When the (21-31) surface of La6CoO12 in R-3 is calculated with r2SCAN+rVV10 (remark: the crystal distorts in a learned potential), the electron affinity χ from a semilocal functional is 5.22 eV and the semilocal ionization energy is 5.43 eV.
When the (01-1) surface of K4Bi2O5 in P-1 is calculated with r2SCAN+rVV10, the electron affinity χ from a semilocal functional is 0.95 eV and the semilocal ionization energy is 3.89 eV.
We ran r2SCAN+rVV10 on a pyrochlore O$_7$Pt$_2$Y$_2$(110) slab and found that its electron affinity χ from a semilocal functional is 3.61 eV and its semilocal ionization energy is 5.46 eV.
We ran r2SCAN+rVV10 on a Ga$_2$Mg$_2$O$_5$(010) slab in Ima2 (remark: about 0.5 eV less on a face of like energy) and found that its electron affinity χ from a semilocal functional is 4.44 eV and its semilocal ionization energy is 7.15 eV.
We ran r2SCAN+rVV10 on the (010) surface of BaBe(PO4)F in Cc and found that its electron affinity χ from a semilocal functional is 0.56 eV and its semilocal ionization energy is 7.67 eV.
When a GeIn$_2$MgN$_4$(110) slab in I$\bar{4}$2m is calculated with r2SCAN+rVV10, the electron affinity χ from a semilocal functional is 4.56 eV and the semilocal ionization energy is 5.70 eV.
We ran r2SCAN+rVV10 on a wurtzite lithium chloride(10$\bar{1}$0) slab and found that its electron affinity χ from a semilocal functional is 1.13 eV and its semilocal ionization energy is 7.92 eV.
When an O$_4$STe(010) slab in Cc is calculated with r2SCAN, the electron affinity χ from a semilocal functional is 3.86 eV and the semilocal ionization energy is 7.31 eV.